First-principles data

Within r2SCAN+rVV10, a 6-atom Cu cluster on bare CoSi2(111), ending in a Si-Co-Si trilayer (most favorable stacked or standing-up configuration) is found to have a minimum Cu–Cu distance within the cluster of 2.36 Å, a d_min to surface Si of 2.36 Å, a Bader charge transfer from the cluster to the support (positive when the cluster loses electrons) of 0.12 e, a Hirshfeld net spin population N↑ − N↓ of the cluster of 0.0 μ_B and an E_adh (vs. isolated cluster at its as-adsorbed geometry, positive if bound) of 14.45 eV.

a 6-atom Cu cluster on bare hexagonal La2O3(0001) (most stable of the structures adsorbed flat) was studied in r2SCAN+rVV10, where its minimum Cu–Cu distance within the cluster equals 2.33 Å, its d_min to surface O equals 1.91 Å, its Bader charge transfer from the cluster to the support (positive when the cluster loses electrons) equals -0.03 e, its Hirshfeld net spin population N↑ − N↓ of the cluster equals 0.0 μ_B and its E_adh (vs. isolated cluster at its as-adsorbed geometry, positive if bound) equals 4.78 eV.

a 4-atom Cu cluster on Ti(0001) (lowest heaped or upright form) was studied in GGA-PBEsol (remark: the program warned about an electronic state; the slab's magnetism may be an artefact), where its minimum Cu–Cu distance within the cluster equals 2.39 Å, its d_min to surface Ti equals 2.49 Å, its Hirshfeld net spin population N↑ − N↓ of the cluster equals 0.0 μ_B and its E_adh (vs. isolated cluster at its as-adsorbed geometry, positive if bound) equals 8.81 eV.

a 6-atom Cu cluster on graphene (lowest flat-lying form) was studied in r2SCAN+rVV10 (remark: the flat form may be barely stable, or a saddle; the flat form isn't level), where its minimum Cu–Cu distance within the cluster equals 2.33 Å, its d_min to surface C equals 2.17 Å, its Bader charge transfer from the cluster to the support (positive when the cluster loses electrons) equals 0.30 e, its Hirshfeld net spin population N↑ − N↓ of the cluster equals 0.0 μ_B and its E_adh (vs. isolated cluster at its as-adsorbed geometry, positive if bound) equals 1.78 eV.

a 6-atom Cu cluster on bare bixbyite In2O3(111) (lowest heaped or upright form) was studied in r2SCAN+rVV10, where its minimum Cu–Cu distance within the cluster equals 2.29 Å, its d_min to surface O equals 1.86 Å, its Bader charge transfer from the cluster to the support (positive when the cluster loses electrons) equals 1.11 e, its Hirshfeld net spin population N↑ − N↓ of the cluster equals 0.0 μ_B and its E_adh (vs. isolated cluster at its as-adsorbed geometry, positive if bound) equals 6.49 eV.

Within r2SCAN+rVV10, the Cu_5 cluster on OH/H-terminated Si(100)-(2×1) (one OH and one H per dimer, all OH on the same side of the dimer row) (most stable of the structures adsorbed flat) (remark: an atom lies within the surface; the flat form isn't level) is found to have a minimum Cu–Cu distance within the cluster of 2.32 Å, a d_min to surface H of 1.70 Å, a Bader charge transfer from the cluster to the support (positive when the cluster loses electrons) of -0.22 e, a Hirshfeld net spin population N↑ − N↓ of the cluster of 0.3 μ_B and an E_adh (vs. isolated cluster at its as-adsorbed geometry, positive if bound) of 6.02 eV.

Within r2SCAN+rVV10, the Cu_3 cluster on W(110) with a 1/2 ML (2×1) O overlayer in threefold hollows (most stable of the structures adsorbed flat) is found to have a minimum Cu–Cu distance within the cluster of 2.52 Å, a d_min to surface W of 2.46 Å, a Bader charge transfer from the cluster to the support (positive when the cluster loses electrons) of -0.18 e, a Hirshfeld net spin population N↑ − N↓ of the cluster of 0.0 μ_B and an E_adh (vs. isolated cluster at its as-adsorbed geometry, positive if bound) of 7.23 eV.

Within r2SCAN+rVV10, a 2-atom Cu cluster on Ru(0001), with a full layer of H in fcc hollows (lowest flat-lying form) is found to have a minimum Cu–Cu distance within the cluster of 2.41 Å, a d_min to surface H of 1.81 Å, a Bader charge transfer from the cluster to the support (positive when the cluster loses electrons) of 0.55 e, a Hirshfeld net spin population N↑ − N↓ of the cluster of 0.0 μ_B and an E_adh (vs. isolated cluster at its as-adsorbed geometry, positive if bound) of 3.92 eV.

a 2-atom Cu cluster on bare GaAs(110) (lowest heaped or upright form) was studied in r2SCAN+rVV10 (remark: an atom lies within the surface), where its minimum Cu–Cu distance within the cluster equals 2.72 Å, its d_min to surface As equals 2.38 Å, its Bader charge transfer from the cluster to the support (positive when the cluster loses electrons) equals 0.37 e, its Hirshfeld net spin population N↑ − N↓ of the cluster equals 0.0 μ_B and its E_adh (vs. isolated cluster at its as-adsorbed geometry, positive if bound) equals 3.63 eV.

the Cu_n cluster (n = 5) on a clean wurtzite ZnO(10-10) slab (most favorable stacked or standing-up configuration) was studied in r2SCAN+rVV10, where its minimum Cu–Cu distance within the cluster equals 2.31 Å, its d_min to surface O equals 1.95 Å, its Bader charge transfer from the cluster to the support (positive when the cluster loses electrons) equals 0.82 e, its Hirshfeld net spin population N↑ − N↓ of the cluster equals 0.0 μ_B and its E_adh (vs. isolated cluster at its as-adsorbed geometry, positive if bound) equals 5.85 eV.

Cu_6 on the α-cristobalite SiO2(101) surface, surface Cl concentration 4.9 nm⁻² (most favorable stacked or standing-up configuration) was studied in r2SCAN+rVV10, where its minimum Cu–Cu distance within the cluster equals 2.25 Å, its d_min to surface Cl equals 2.30 Å, its Bader charge transfer from the cluster to the support (positive when the cluster loses electrons) equals 0.07 e, its Hirshfeld net spin population N↑ − N↓ of the cluster equals 0.0 μ_B and its E_adh (vs. isolated cluster at its as-adsorbed geometry, positive if bound) equals 1.51 eV.

an adsorbed copper cluster of 6 atoms on clean AlN(10-10) (most stable of the structures adsorbed flat) was studied in r2SCAN+rVV10 (remark: the flat form isn't level), where its minimum Cu–Cu distance within the cluster equals 2.33 Å, its d_min to surface N equals 1.91 Å, its Bader charge transfer from the cluster to the support (positive when the cluster loses electrons) equals -0.51 e, its Hirshfeld net spin population N↑ − N↓ of the cluster equals 0.0 μ_B and its E_adh (vs. isolated cluster at its as-adsorbed geometry, positive if bound) equals 7.98 eV.

a 2-atom Cu cluster on bare RuAl(110) (lowest flat-lying form) was studied in GGA-PBEsol, where its minimum Cu–Cu distance within the cluster equals 2.67 Å, its d_min to surface Ru equals 2.37 Å, its Bader charge transfer from the cluster to the support (positive when the cluster loses electrons) equals -0.19 e, its Hirshfeld net spin population N↑ − N↓ of the cluster equals 0.0 μ_B and its E_adh (vs. isolated cluster at its as-adsorbed geometry, positive if bound) equals 5.41 eV.

Within r2SCAN+rVV10, a 5-atom Cu cluster on TiN(111), with a full layer of NH in the places of the next N (lowest heaped or upright form) (remark: an idealized termination) is found to have a minimum Cu–Cu distance within the cluster of 2.30 Å, a d_min to surface N of 2.05 Å, a Bader charge transfer from the cluster to the support (positive when the cluster loses electrons) of 0.62 e, a Hirshfeld net spin population N↑ − N↓ of the cluster of 0.0 μ_B and an E_adh (vs. isolated cluster at its as-adsorbed geometry, positive if bound) of 3.66 eV.

Within r2SCAN+rVV10, Cu_3 supported on hydroxylated α-Al2O3 (0001) with 15.3 bridging OH/nm² (most favorable stacked or standing-up configuration) is found to have a minimum Cu–Cu distance within the cluster of 2.26 Å, a d_min to surface O of 1.91 Å, a Bader charge transfer from the cluster to the support (positive when the cluster loses electrons) of -0.02 e, a Hirshfeld net spin population N↑ − N↓ of the cluster of 0.9 μ_B and an E_adh (vs. isolated cluster at its as-adsorbed geometry, positive if bound) of 2.04 eV.

Within r2SCAN+rVV10, Cu_3 supported on β-Si3N4 (10-10) with 4.5 NH2 per nm² and 4.5 NH per nm² (most favorable stacked or standing-up configuration) is found to have a minimum Cu–Cu distance within the cluster of 2.25 Å, a d_min to surface N of 1.96 Å, a Bader charge transfer from the cluster to the support (positive when the cluster loses electrons) of -0.06 e, a Hirshfeld net spin population N↑ − N↓ of the cluster of 0.7 μ_B and an E_adh (vs. isolated cluster at its as-adsorbed geometry, positive if bound) of 2.96 eV.